At the vdW-DF2 level, aminobenzene on an otherwise adsorbate-free Au(111) facet (coverage 0.86 per nm², intact) (remark: the same calculation in r2SCAN+rVV10 missed its lab check; the real surface's reconstruction is left out) shows an adsorption energy (negative if bound) of -0.76 eV.